Computed values

| crystal | space group | case | measured | theory | result |
|---|---|---|---|---|---|
| HfGeTe | No. 129 | - | density 9.88 g/cm³ (tetragonal, X-ray density) | DFT-r2SCAN | crystallographic density D_x 9.78 g/cc; signed distance to the hull of all other phases (positive above) 32 meV per atom; cohesive energy per atom 4.90 eV atom⁻¹; density of states at the Fermi level 0.12 per eV per atom |
| Th2O2TeS | P4mm | no spin | - | DFT-r2SCAN | crystallographic density D_x 8.77 g/cc; cohesive energy per atom 6.89 eV atom⁻¹ |
| CaNd₂SnC | No. 123 | - | - | DFT-r2SCAN | crystallographic density D_x 5.87 g/cc; signed distance to the hull of all other phases (positive above) 19 meV per atom; density of states at the Fermi level 0.13 per eV per atom |
| FeSi-type RuGe | - | - | - | DFT-r2SCAN | crystallographic density D_x 10.08 g/cc; signed distance to the hull of all other phases (positive above) 8 meV per atom; cohesive energy per atom 5.34 eV atom⁻¹ |
| CaPd₆Bi | No. 123 | - | - | DFT-r2SCAN | crystallographic density D_x 10.74 g/cc; signed distance to the hull of all other phases (positive above) 31 meV per atom; cohesive energy per atom 4.01 eV atom⁻¹; density of states at the Fermi level 0.46 per eV per atom |
| Li₇Mg₄Rh₁₁Ga₂₂ | No. 12 | - | - | BEEF-vdW | crystallographic density D_x 7.14 g/cc; density of states at the Fermi level 0.38 per eV per atom |
| Na₂BeH₄ | No. 11 | - | - | r2SCAN+rVV10 | crystallographic density D_x 1.23 g/cc; signed distance to the hull of all other phases (positive above) 9 meV per atom; cohesive energy per atom 2.52 eV atom⁻¹ |
| monoclinic indium germanate | - | - | - | DFT-r2SCAN | crystallographic density D_x 5.66 g/cc; signed distance to the hull of all other phases (positive above) -5 meV per atom; cohesive energy per atom 4.79 eV atom⁻¹ |